Calculated properties

Sb2TeSe2 (space group R3m), Te on Sb's site, site 3a at 0 0 0 / HSE / donor level (0/+1) above Ev 0.64 eV / donor level (0/+1) below Ec 0.00 eV
cubic diamond (C), (Be_C + B_C) complex / r²SCAN / acceptor level (-1/0) above Ev 0.42 eV / double acceptor level (-2/-1) above Ev 2.87 eV
zircon (ZrSiO4), (H_i + V_Si) complex / PBE0 (remark: the host may rearrange around v_Si–H_i(+1); the host may rearrange around v_Si–H_i(0)) / donor level (0/+1) above Ev 2.38 eV
TbSF (space group #129), Br_S center / r2SCAN with HSE06 band edges (remark: 4f levels left out) / donor level (0/+1) above Ev 2.15 eV / donor level (0/+1) below Ec 0.02 eV
monoclinic AlNbO4, W_Nb center / HSE (remark: further charges may be stable) / donor level (0/+1) above Ev 3.96 eV / donor level (0/+1) below Ec 1.15 eV
GeSe2 (space group Fdd2), Ge vacancy, site 8a at 0 0 0 / r2SCAN+rVV10 with HSE06 band edges (remark: further charges may be stable; From another starting structure this defect rearranged the whole cell, so a lower form exists, its energies are upper limits, and its levels may be wrong) / double donor level (+1/+2) above Ev 0.48 eV / double donor level (+1/+2) below Ec 2.00 eV / donor level (0/+1) above Ev 0.52 eV / donor level (0/+1) below Ec 1.96 eV / transition level (-2/0) above Ev 1.98 eV / transition level (-2/0) below Ec 0.50 eV
MgZnSe2 (space group P3m1), Al on Zn's site / HSE / donor level (0/+1) above Ev 2.74 eV / donor level (0/+1) below Ec 0.04 eV
NaCl-type BaTe, Sb_Te center / r2SCAN+rVV10 with HSE06 band edges / donor level (0/+1) above Ev 0.37 eV / donor level (0/+1) below Ec 1.93 eV / acceptor level (-1/0) above Ev 1.02 eV / acceptor level (-1/0) below Ec 1.28 eV